First-principles data

formula, symmetry, theory, cell volume per atom [Å3/atom]
YCuC, P42/mmc, DFT-HSE06, 15.9